Simulation summary

substitutional F at the O site in low-density amorphous InGaZnO4 (ρ = 5.53 g/cm³) (site: O, original coordination: 2 Zn (1.84, 1.87 Å) + 1 In (2.11 Å), Fermi level: CBM, reference states: ½F2 and ½O2) was studied in r²SCAN (remark: a learned potential made the glass; not checked against measurements; one site in one model; may include the glass's own relaxation; the ion has left its site, so it's more like an interstitial near a neutral vacancy), where its E^f (q = -1) equals 0.29 eV.
Cl on O's site in amorphous In-Ga-Zn oxide (In:Ga:Zn = 2:2:1) (at an O site originally bonded to Ga at 1.86 Å, In at 2.09 Å, In at 2.23 Å, Fermi level at the conduction band minimum, against ½Cl2 and ½O2) was studied in r²SCAN (remark: a learned potential made the glass; not checked against measurements; one site in one model), where its E^f (q = +1) equals 0.75 eV.
N occupying the oxygen site in amorphous 3:2:1 In-Ga-Zn oxide (n-type limit (E_F at the CBM), chemical potentials set by ½N2 and ½O2, original first shell of the O site: Ga at 1.84 Å, In at 2.08 and 2.11 Å) was studied in HISS (remark: a learned potential made the glass; not checked against measurements, and a related check on crystals missed; one site in one model), where its E^f (q = +1) equals 5.79 eV and its E^f (q = -1) equals 4.25 eV.
adsorbed CH2CNCH2 on Si-terminated CoSi2(111) was studied in optB88-vdW//rev-vdW-DF2 (remark: the same calculation in rev-vdW-DF2 missed its lab check), where its formation energy E_f with respect to gaseous CH4, NH3 and H2 equals 4.10 eV.
Within r²SCAN+rVV10//rev-vdW-DF2, adsorbed cyclo-C(CHCH)CHCHCHCH on the (211) surface of iridium (remark: the same calculation in rev-vdW-DF2 missed its lab check) is found to have an E_form using CH4 gas and H2 gas as references of 5.95 eV.
CHCCHCHCHC* on Pt(111) was studied in RPBE//rev-vdW-DF2 (remark: the same calculation in rev-vdW-DF2 missed its lab check), where its E_form using CH4 gas and H2 gas as references equals 7.96 eV.
one F atom replacing one O atom in amorphous In-Zn oxide (In:Zn atomic ratio 2:1) (O site with In nearest neighbors at 2.07, 2.15, 2.23 and 2.52 Å before doping, E_C − E_F = 0, energies referred to ½F2 and ½O2) was studied in r²SCAN (remark: a learned potential made the glass; not checked against measurements; one site in one model; the ion has left its site, so it's more like an interstitial near a neutral vacancy; in a larger cell the conduction band may take its electrons), where its E^f (q = -1) equals 0.78 eV.
Within HISS, a self-trapped hole center in the peroxide configuration (q = +2) in amorphous In-Ga-Zn oxide (1:1:2 cation ratio) (within a few Å of an O atom contributing to the VBM, initially threefold coordinated by Zn (1.83, 1.91, 1.92 Å), electron chemical potential at the CBM, perfect film as reference) (remark: a learned potential made the glass; not checked against measurements, and a related check on crystals missed; one site in one model) is found to have an E^f (q = +2) of 4.82 eV.
Co(CH3C(CH2)CH3)Cl adsorbed on Al/Co-terminated CoAl(110) was studied in rev-vdW-DF2 (remark: this method missed its lab check), where its reaction energy to form it from solid cobalt and gaseous CH4, HCl and H2 equals 1.75 eV.
Within rev-vdW-DF2, atomic Al adsorbed on Al-terminated θ-CuAl2(001) precovered with 8.2 N per nm² (surface cell area 1.46 nm²) (remark: this method missed its lab check on clean surfaces; the surface itself rearranges; the layer rearranges into a higher form than its reference, and a lower one may exist; an adsorbed atom has sunk below the surface; the search may have missed a lower arrangement of the layer; may include a further rebuilding of the surface) is found to have a formation energy, Al(s) reference of -0.22 eV and a change in adsorption energy relative to the clean surface (positive = weaker binding) of -0.28 eV.
Within r²SCAN+rVV10//rev-vdW-DF2, CH3N(CH2)CH2* on Mo(110) (remark: the same calculation in rev-vdW-DF2 missed its lab check) is found to have a formation energy E_f with respect to gaseous CH4, NH3 and H2 of 1.81 eV.
ring-closed C(CH(CH3)2)CHCHC(CH3)(O)CHCH adsorbed on ruthenium (10-15) was studied in r²SCAN+rVV10//rev-vdW-DF2 (remark: the same calculation in rev-vdW-DF2 missed its lab check), where its formation energy E_f with respect to gaseous CH4, H2O and H2 equals 7.08 eV.
CCHCHCCHC* on Co(0001) was studied in RPBE//rev-vdW-DF2 (remark: the same calculation in rev-vdW-DF2 missed its lab check), where its E_form using CH4 gas and H2 gas as references equals 9.38 eV.
B2 on the Si-terminated (111) surface of C54-phase TiSi2 was studied in rev-vdW-DF2 (remark: this method missed its lab check), where its E_form using BH3 gas and H2 gas as references equals -1.71 eV.
F interstitial in amorphous In-Ga-Zn-O (In:Ga:Zn = 3:1:2) (site where it relaxes to a fluoride ion in the -1 charge state, F coordinated to Ga (1.99 Å) and In (2.28 Å), Fermi level at the CBM, relative to ½F2) was studied in DD-PBE0 (remark: a learned potential made the glass; not checked against measurements; one site in one model), where its E^f (q = -1) equals -3.20 eV.
Within HISS, one N atom replacing one O atom in amorphous In-Zn oxide (In:Zn atomic ratio 1:3) (O site originally coordinated by three Zn (1.98, 2.03, 2.04 Å) and one In (2.06 Å), E_F at the CBM, referenced to ½N2 and ½O2) (remark: a learned potential made the glass; not checked against measurements, and a related check on crystals missed; one site in one model) is found to have an E^f (q = +1) of 5.85 eV and an E^f (q = -1) of 4.06 eV.
N on O's site in amorphous In-Ga-Zn oxide (In:Ga:Zn = 2:1:3) (at an O site originally bonded to Ga at 1.86 Å, Zn at 1.99 Å, Zn at 2.07 Å, In at 2.24 Å, Fermi level at the conduction band minimum, against ½N2 and ½O2) was studied in HSE (remark: a learned potential made the glass; not checked against measurements, and a related check on crystals missed; a single hole may be bound too weakly; one site in one model), where its E^f (q = 0) equals 4.87 eV.
Ni(PF3)3 adsorbed on Al/Ni-terminated NiAl(110) was studied in RPBE//rev-vdW-DF2 (remark: the same calculation in rev-vdW-DF2 missed its lab check), where its reaction energy to form it from solid nickel and gaseous HF, PH3 and H2 equals -4.04 eV.
interstitial C near the SiO2/4H-SiC interfaces on both polar faces (0.6 Å into the amorphous SiO2 from interface 2, the C face, (000-1), of 4H-SiC against SiO2, bonded to 1 C + 2 O at charge +2, bonded to 1 C + 1 H + 1 O + 1 Si at charge -2, Fermi level at the VBM of 4H-SiC, against graphite) was studied in HSE (remark: one site in one model; not checked against measurements), where its defect formation energy E_f for q = +2 equals 0.95 eV.
Within r²SCAN, Cl_i in a-In-Ga-O (In:Ga = 2:1) (at a site where it relaxes in charge state -1 to a chloride ion with one Cl–Ga bond of 2.33 Å and two Cl–In bonds of 2.64 and 2.92 Å, Fermi level at the CBM, relative to ½Cl2) (remark: a learned potential made the glass; not checked against measurements; one site in one model; includes a lasting rearrangement of the glass) is found to have an E^f (q = -1) of -0.53 eV.
F occupying the oxygen site in amorphous 2:3:1 In-Ga-Zn oxide (mean over 3 sites with 2 In around the defect's anion, Fermi level at the conduction band minimum, against ½F2 and ½O2) was studied in HSE (remark: a learned potential made the glass; not checked against measurements; some of its traps are shallow in r2SCAN, and may ionise in a larger cell), where its E^f (q = -1) equals 0.21 eV.
Within HISS, Cl interstitial in amorphous In-Ga-Zn-O (In:Ga:Zn = 1:4:1) (at a site where it rests at charge -1 as a chloride ion, with Cl bonded to Ga at 2.37 Å, Ga at 2.40 Å, In at 2.93 Å, Fermi level at the conduction band minimum, against ½Cl2) (remark: a learned potential made the glass; not checked against measurements; one site in one model; includes a lasting rearrangement of the glass) is found to have an E^f (q = -1) of -0.67 eV.
Within RPBE//rev-vdW-DF2, RhI2 adsorbed on Rh(111) (remark: the same calculation in rev-vdW-DF2 missed its lab check) is found to have a formation energy relative to Rh(s), HI(g) and H2(g) of -2.13 eV.
F on O's site in amorphous In-Ga-Zn oxide (In:Ga:Zn = 10:1:1) (mean over sites, Fermi level at the conduction band minimum, against ½F2 and ½O2) was studied in HISS (remark: a learned potential made the glass; not checked against measurements; some sites trap no further electrons), where its E^f (q = +1) equals -1.05 eV.